DFT results

formula, space group, system, theory, remark, result
Hg6SeS2Te3, #157, -, Stillinger-Weber (force field), -, elastic constant C44 15.64 GPa; Poisson's ratio (Hill average) 0.352; longitudinal speed of sound in a polycrystal 2.961 km/s; transverse speed of sound in a polycrystal 1.416 km/s; elastic Debye temperature 153.2 K
Li5PH2, #123, -, HSE06@PBE, -, computed smallest direct gap 1.290 eV
B2 cobalt aluminide, #221, +3% [111] uniaxial strain, PBEsol, -, volume 11 Å³ per atom
Na2MnSnTe4, Cm, -, LDA, -, magnetic moment 0.4 μB per atom
anti-Ruddlesden-Popper Sr4P2O, I4/mmm, +4.5% biaxial strain in the (001) plane, PBE, -, strain normal to the (001) plane -2.186 %
Pb2TiZrO6, Amm2, -, MACE-MPA-0 (machine-learned potential), doubtful: it relaxed to a cell whose proportions differ from the given one's by over 8%, volume 15 Å³ per atom
Ru4Ge3Sn, #146, +1.6% biaxial strain parallel to (0001), MACE-MPA-0 (machine-learned potential), -, "energy relative to the unstrained cell 7.503 meV/atom; mean in-plane stress, positive in tension 4.700 GPa"
Ir2CoRuSi8, #10, -1.5% [010] uniaxial strain, vdW-DF-cx, -, density of states within about 0.4 eV of the Fermi level 0.429 states/eV per atom
NiPt2Co, #65, -, PBEsol, not the ground state, longest distance from Pt to its first shell of neighbours 2.684 Å
In2SbBi, #11, +2.4% biaxial strain parallel to (001), PBEsol, -, volume 29 Å³ per atom
Zr2HfSe6, #164, -, PBEsol, doubtful, density of states within about 0.2 eV of the Fermi level 0.302 states/eV per atom
Al4P3As, #38, -3.6% biaxial strain parallel to (001), LDA, -, computed band gap 0.8 eV